Compound & Space group & Functional & Electronic permittivity by r2SCAN \\
\hline
Ag₂InGaTe₂Se₂ & C2 & r²SCAN & 8.92 \\
In8Te12S3 & C2/c & r²SCAN & 11.08 \\